Calculated properties

We ran DFT-PBE on the (11$\bar{2}$0) facet of TiS (titanium monosulfide) in P$\bar{6}$m2 (film 8.0 angstroms in thickness) and found that its work function is 3.57 eV.